With r2SCAN meta-GGA, we obtain for the (10-10) surface of BaTiV2O8 (space group P-3m1) (9.5 Å film) an ionisation energy of 7.5 eV.

Calculations on the (001) Ba$_5$Sb$_4$ surface (space group Cmce) (thickness t = 4.5 Å) with DFT-LDA yield an electron affinity of 1.4 eV.

With r2SCAN meta-GGA, we obtain for Hf$_2$ZrN$_2$O$_3$ (space group Amm2) (remark: doubtful) a hole effective mass (harmonic mean over directions) of 1.004 mₑ.

With SCAN+rVV10, we obtain for a Si atom occupying a Se lattice site (3-fold site) in Bi$_2$Se$_3$O$_{10}$ (space group C2/c) (substitution level 1/6) a calculated largest E$_g$ near the Fermi energy of 3.929 eV and a calculated electronic gap between occupied and empty levels of 3.929 eV.

Calculations on NbPd$_4$ (space group I4/m) with r2SCAN meta-GGA yield an average DOS within approximately ±0.2 eV of the Fermi level of 0.708 states/eV per atom.

Calculations on CuAsO$_4$ (space group C2/c) with LC-ωPBE yield a calculated electronic gap between occupied and empty levels of 8.269 eV, a Hill-averaged shear modulus G$_H$ of 25.36 GPa, a Young's modulus (Voigt–Reuss–Hill average) of 61.60 GPa and a Poisson's ratio from the Hill-averaged bulk and shear moduli of 0.214.

Calculations on a Fe atom occupying a Cu lattice site (4-fold site) in Sr$_3$Cu$_9$Al$_2$ (space group C2/m) (substitution level 1/18) with r2SCAN meta-GGA (remark: doubtful) yield a total magnetization of the cell of 2.224 μ_B.

With r²SCAN+D3(BJ)-ATM+SOC, we obtain for the (110) Cs$_2$TiF$_6$ surface (space group Fm-3m) (thickness t = 12.7 Å) an electron affinity of 3.3 eV.